Compound & Space group & Case & experiment & Theory & Remark & Surface energy σ [J m⁻²] \\
\hline
(100) La1 Pd1 Si3 surface & I4mm & - & - & r2SCAN meta-GGA & - & 1.06 \\
(110) Ga surface & Pnnm & - & Ga (Cmce): mean surface energy 0.767 J/m² (283 to 293 K) & DFT (PBEsol) & - & 0.46 \\
(12-32) Re1 Zr8 surface & R-3 & - & - & r2SCAN meta-GGA & - & 1.72 \\
(11-20) B4 ZnO surface & - & - & - & r2SCAN meta-GGA & - & 1.17 \\
(301) Se1 Sn3 Te2 surface & Pnma & - & - & r²SCAN+rVV10 & - & 0.32 \\
(101) Al1 Ba1 F7 Mn1 surface & C2/c & - & - & r²SCAN+U & - & 0.58 \\
(101) F7 P1 Si1 surface & P1 & - & - & r²SCAN+rVV10 & - & 0.09 \\
(001) Fe2 Ru1 Se3 Te3 surface & P212121 & nonmagnetic calculation & - & r²SCAN+rVV10 & - & 1.05 \\
(10-2) monoclinic CaGa2O4 surface & - & - & - & r2SCAN meta-GGA & - & 1.24 \\
(110) B1 Rh2 surface & P42/mnm & - & - & r2SCAN meta-GGA & - & 1.74 \\
Be2ClF7 & Ama2 & (010) surface & - & r²SCAN+rVV10 & may be polar & 0.71 \\
(121) Cu4 O5 W1 surface & I-4 & - & - & r²SCAN+U & may be polar & 0.65 \\
(0001) Li1 Na2 Nb2 O6 Ta1 surface & R3m & - & - & r2SCAN meta-GGA & may be polar & 1.13 \\
(11-20) Ru2 S1 Se3 surface & R-3 & - & - & r²SCAN+rVV10 & may be polar & 1.61 \\
(110) Ag1 Ge2 P3 surface & Cmc21 & - & - & r2SCAN meta-GGA & - & 0.54 \\
(01-15) As2 Ga2 Na1 surface & R-3m & - & - & r2SCAN meta-GGA & - & 0.34 \\
Sc2InP & P63/mmc & (10-11) surface & - & r2SCAN meta-GGA & - & 1.03 \\
MoReSi2 & P-6m2 & (10-10) surface & - & r2SCAN meta-GGA & - & 2.66 \\
La9Al5S21 & R3 & (0001) surface & - & r2SCAN meta-GGA & - & 0.75 \\
(001) Cl8 S10 Sn7 Te3 surface & P1 & - & - & r²SCAN+rVV10 & - & 0.12 \\
(011) Rb2 Sn1 Te4 surface & Pnma & - & - & r²SCAN+rVV10 & perhaps lowered by a distortion & 0.31 \\
U2Cr2C3 & C2/m & (31-1) surface & - & r2SCAN meta-GGA & - & 1.73 \\
(11-26) Ni1 O3 Sn1 surface & R3c & - & - & r²SCAN+U & may be polar & 1.89 \\
(20-23) Ca1 In1 Sn1 surface & P63mc & - & - & r2SCAN meta-GGA & - & 0.52 \\